crystal, space group, case, theory, remark, result
H/Si(110) at a coverage of one H on every top-layer Si atom, -, "etch step (*Si)(*SiH)2SiH + HF(g) → (*Si)(*SiH)2SiF + H2(g) (HF replacing H), computational cell spanning 1.25 nm² in the surface plane", transition-state theory on r2SCAN+rVV10, this method missed its lab check on barriers, "base-10 logarithm of the reaction rate in s⁻¹ per unoccupied site, starting from the gaseous reactant at 1 Torr and 25 °C -16.7; base-10 logarithm of the reaction rate in s⁻¹ per unoccupied site, starting from the gaseous reactant at 1 Torr and 250 °C -8.1; base-10 logarithm of the reaction rate in s⁻¹ per unoccupied site, starting from the gaseous reactant at 1 Torr and 600 °C -3.4; log10 of the elementary-step rate constant in s⁻¹ from the adsorbed state at T = 25 °C -10.0"
LaRu₂As₂, I4/mmm, r2SCAN-relaxed structure, DFT-HSE06, -, "a-axis ρ₀λ figure of merit in the constant-mean-free-path approximation 22.0 ×10⁻¹⁶ Ω m²; resistivity–mean free path product for transport along c, constant-λ approximation 9.72 ×10⁻¹⁶ Ω m²; resistivity scaling figure of merit ρλ (constant-λ approximation, from orientation-averaged σ) 15.5 ×10⁻¹⁶ Ω m²"
NiAl, Pm-3m, "free-standing 0.81 nm thick (110) film, 4 atomic layers, 300 K, current along [001]", DFT-r2SCAN, not checked against measurements, width-normalized ballistic conductance at ΔEF = -0.2 eV 10.8 G₀/nm; width-normalized ballistic conductance at ΔEF = -0.1 eV 11.0 G₀/nm; width-normalized ballistic conductance at ΔEF = +0.1 eV 10.2 G₀/nm; width-normalized ballistic conductance at ΔEF = +0.2 eV 9.91 G₀/nm
short-circuited Ti(0001)/Pca2_1-ZrO₂(001)/Ti(0001) heterostructure, -, "8 cation layers thick, hcp Ti strained to match the film, abrupt interfaces, single domain, polarization relative to cubic fluorite", spin-polarized r2SCAN+rVV10 on geometries relaxed without spin, the same calculation in HSE06 missed its lab check; the film became distorted at an interface, electron Schottky barrier height with polarization pointing away from the interface 0.66 eV; electron barrier height for polarization directed toward the interface 0.59 eV; hole barrier Φh at the interface with negative bound polarization charge 3.73 eV; EF − EV at the interface that the polarisation points towards 3.80 eV
C at a Σ = 13 (320)[001] symmetric tilt GB in face-centred cubic Cu, -, 0.69 nm² per solute atom, DFT-r2SCAN, not checked against measurements, "solute segregation energy at the fracture surface, lowest-energy site of both surfaces, relative to an interstitial site in bulk Cu (negative means attraction to the surface) -0.74 eV"
heavily doped InGaZnO₄ (R3m) in which 1.4×10²¹ niobium atoms per cm³ replace 11.1% of the indium atoms, -, "crystalline, separate Ga and Zn layers, periodic dopants (q = 0, site sym. m), undoped r2SCAN cell, w/o SOC", LAK on r2SCAN geometries, "not checked against measurements; another form is close in energy, and other methods may prefer it", mean energy of the lowest majority-spin Nb d level in the conduction band (above the valence band edge) 2.28 eV; bottom of the lowest majority-spin Nb d level in the conduction band (above the valence band edge) 2.21 eV; top of the lowest majority-spin Nb d level in the conduction band (above the valence band edge) 2.33 eV; filling fraction of the lowest majority-spin Nb d level resonant with the conduction band 100 %; share on Nb of the lowest majority-spin Nb d level in the conduction band 76 %
aqueous reaction H2O2 + H16GeSi9 (SMILES [SiH2]1[SiH]2[SiH2][SiH]3[SiH2][SiH]1[SiH2][SiH]([SiH2]2)[GeH2]3) → H2O + H16GeOSi9 (SMILES [O]1[GeH2][SiH]2[SiH2][SiH]3[SiH2][SiH]1[SiH2][SiH]([SiH2]3)[SiH2]2), -, "pure water as a continuum only, non-dissociated solutes at 1 mol/L", LC-ωPBE-D3(BJ)/SMD//B3LYP-D4, checked against only a few measurements, Gibbs free energy of reaction at 25 °C -384.3 kJ mol⁻¹
α-cristobalite SiO₂(101) with 4.9 Q³ silanols/nm², -, "O atom (in Cl3HHfInO2; bonded to Hf and In) of the adsorbed product of the step In-O-H* + HfCl4 → In-O-HfCl3* + HCl (earlier: InMe3 binds at O-H and loses Me as CH4, then H2O replaces the grafted group's Me with OH, releasing CH4 (twice)), adsorbate coverage of 0.61 per nm²", r2SCAN+rVV10, the product may have lower forms, O–Hf bond length 1.85 Å; O–In bond length 2.00 Å; height relative to the topmost heavy atom of the surface before adsorption 1.7 Å
free-standing (111) slab of polar orthorhombic (Pca21) HfO₂ with 5 cation layers, -, "polarization along c, H₂O adsorbed on both sides, 4 per side per 45 Å² surface cell", r2SCAN+rVV10, not checked against measurements; includes the effect of the field from its faces' net charge, "surface excess energy per unit area relative to the parent crystal and gaseous H₂O at 0 K, averaged over both sides -0.146 J/m²; excess energy over the bulk monoclinic (P21/c) polymorph and free H₂O molecules at 0 K 3.9 meV per cation"
lone H ad-atom on Ag(111), -, -, RPBE, not checked against measurements, adsorption energy relative to the free atom (negative = bound) -1.910 eV
AlEt3 adsorbed on amorphous InGaZnO4 with 6.9 OH per nm², -, 0.86 intact molecules per nm², r2SCAN+rVV10, "one small patch, and a learned potential made the glass; the surface is metastable, as it has a lower form; at best metastable, as a reacted form is lower in r2SCAN+rVV10", net atoms-in-molecules (Bader) charge on the adsorbate 0.02 e; adsorption-induced vacuum level shift 0.42 eV
Hf₀.₅Zr₀.₅O₂ (polar orthorhombic Pca2₁) doped with Sc on 12.5% of the cation sublattice and charge-balanced by vacancies on 3.12% of O sites, -, "cell relaxed to zero stress, single Hf₁₄Zr₁₄Sc₄O₆₂ SQS, all units switched together via the tetragonal structure", HSE06 on r2SCAN+rVV10 geometries, not checked against measurements, polarization reversal barrier 24.2 meV per formula unit